Within DFT (LDA), a (111) slab of Mn3Sb (~9 Å thick, outermost Mn replaced by Fe) is found to have a work function of 4.71 eV.

GaAlY2O6 (space group P2_1/c, #14) was studied in HLE16, where its electron effective mass equals 0.67 m₀.

SnInCu2 (space group Pmc2_1, #26) was studied in HSEsol+SOC, where its density of states within about 0.4 eV of the Fermi energy equals 0.276 states/eV per atom.

Within PET-OMAD-S (machine-learned potential), NbTiGe (space group I4/mmm, #139) is found to have a formation energy from the elements of -0.56 eV atom⁻¹.

The (010) surface of CoNi5 (space group Cmmm) (10.4 Å film) was studied in HSEsol (remark: doubtful: the run may have ended in a false, metastable or unconverged electronic or spin state), where its total magnetic moment per atom equals 0.98 μB/atom.

Within DFT-PBEsol, Ca2PtAu (space group P21/m) is found to have a formation energy from the elements of -0.81 eV atom⁻¹.

Within DFT (LDA), SnY2N (space group P6_3/mmc, #194) is found to have a theoretical electronic band gap of 0.00 eV.

Ni7Fe (space group P-6m2, #187) was studied in PBEsol+DMFT, where its max. long-lived d moment (PM state) equals 1.814 Bohr magnetons and its max. d-shell μ_inst equals 2.379 Bohr magnetons.

Within SG4, a (001) slab of Ga2Ti (ca. 12 Å thick) is found to have a work function of 4.00 eV.

GaAl3P3Sb (space group Amm2, #38) was studied in vdW-DF3-opt1, where its formation energy from the elements equals -0.44 eV atom⁻¹.

the (11-20) Cu6TaTi2 surface (space group P6/mmm, #191) (10.9 Å thin film) was studied in DFT (r2SCAN), where its mean nearest-neighbour (NN) spacing equals 2.463 angstrom, its distance between the top and bottom atomic planes of the slab equals 9.708 angstrom and its shortest interatomic distance equals 2.394 angstrom.

Within DFT (r2SCAN), a neutral platinum-site vacancy in Ga6PtHf (space group R-3m, #166) (32 atoms per supercell, pure elements as reference) is found to have an energy of formation of 2.22 eV.

Within DFT (r2SCAN), IrRb2F6 (space group Fm-3m, #225) is found to have a max. atomic spin moment m_s of 0.716 Bohr magnetons.

Within MACE-MPA-0 (machine-learned potential), the (001) surface of Sr2P (space group Fd-3m) (12.5 Å film) is found to have a γ_surf of 0.36 J/m².

Within DFT-PBEsol, the (010) surface of Ga4NP2As (space group Cm) (9.3 Å film) is found to have a conduction band minimum below the vacuum level of 4.29 eV.

Within vdW-DF, the (001) calcium metagermanate perovskite surface (space group Pnma, #62) (10.5 Å thin film) is found to have an ionisation energy of 6.12 eV.

Within hybrid DFT (HSE06), the (010) Al5Pd2Ba surface (space group Immm, #71) (14.6 Å thin film) is found to have a theoretical electronic band gap of 0.00 eV.

The (001) surface of Y2Pt2In3 (space group C2/m) (20.3 Å film) was studied in hybrid DFT (HSE06), where its theoretical electronic band gap equals 0.00 eV.

the (010) Zn2Pb3S2Te3 surface (space group Cm, #8) (6.1 Å thin film) was studied in HISS+SOC, where its conduction band minimum below the vacuum level equals 4.65 eV.

Within DFT-PBEsol, neutral interstitial magnesium in CuSc2Mg2 (space group I4/mmm, #139) (25-atom supercell) (remark: doubtful: the average over energy may be far from the value at the Fermi level itself, and can even change the other way) is found to have a density of states within about 0.4 eV of the Fermi energy of 0.863 states/eV per atom.

Within hybrid DFT (HSE06), Al4In3AuBa2 (space group P-4m2, #115) is found to have a formation energy from the elements of -0.39 eV atom⁻¹.

Within r2SCAN+D3(BJ), a sheet of Sn3Pt2S10 (space group C2/m) (2 layers) is found to have a mean nearest-neighbour (NN) spacing of 2.466 angstrom, a thickness between the outermost atoms of 8.876 angstrom and an average interlayer spacing of 5.799 angstrom.

the (100) PtGeS surface (space group Pca2_1, #29) (5.9 Å thin film) was studied in DFT (r2SCAN), where its ionisation energy equals 5.92 eV.

Within hybrid DFT (HSE06), a neutral tin-site vacancy (14-fold site) in SnCo2Nb (space group Pmma, #51) (32 atoms per supercell, pure elements as reference) (remark: doubtful: it includes the strain energy of another functional's geometry) is found to have an energy of formation of 2.66 eV.

Within DFT (r2SCAN), Sc2GeSe (space group P4/mmm, #123) is found to have a cell volume per atom of 20.7 Å³/atom.

Within DFT (LDA), a (010) slab of InCaBr3 (~14 Å thick, outermost In replaced by Tl) is found to have a theoretical smallest valence-to-conduction band gap at the same k-point of 3.043 eV.

A neutral phosphorus-site vacancy (site 6 of 8) in Al5Ga2InP8 (space group Pm, #6) (32 atoms per supercell, pure elements as reference) was studied in r2SCAN+rVV10, where its energy of formation equals 4.65 eV.

Within LAK, Se substituting for Cl in Rb2AgBr3Cl (space group Amm2) (25% Se) is found to have a density of states within about 0.4 eV of the Fermi energy of 0.380 states/eV per atom.

Within DFT (r2SCAN), a (110) slab of SnVTi2 (ca. 12 Å thick, in the ordered crystal's own setting) (remark: doubtful: the cells may be in different spin or electronic states, so their differences needn't come from the stated change) is found to have a work function of 4.55 eV.

The (100) surface of ScZrTiAl (space group P4/nmm) (10.4 Å film) was studied in MS1 (remark: doubtful: it includes the strain energy of another functional's geometry), where its γ_surf equals 1.59 J/m².

Within PET-OMat-S (machine-learned potential), the (11-20) surface of CsPbBiCl6 (space group P312) (11.0 Å film) is found to have a γ_surf of 0.16 J/m².

Within hybrid DFT (HSE06), a neutral nitrogen-site vacancy (site 1 of 2) in Ti4N3 (space group I4/mmm, #139) (35-atom supercell) is found to have a density of states within about 0.4 eV of the Fermi energy of 0.441 states/eV per atom.